Simulation summary

the gas-phase dissociation AsH(tBu)⁺ (rearranged) → As(tBu)⁺ (rearranged) + H was studied in ωB97M-V//ωB97X-D3(BJ) (remark: not checked against measurements), where its dissociation energy at 0 K equals 3.03 eV.

formation of the H⁺ fragment ion from gaseous CF3CHF⁺ by neutral loss of CF3CF (parent molecule: 1,2,2,2-tetrafluoroethyl radical) was studied in ωB97M-V//ωB97X-D3(BJ) (remark: not checked against measurements), where its dissociation energy at 0 K equals 7.96 eV.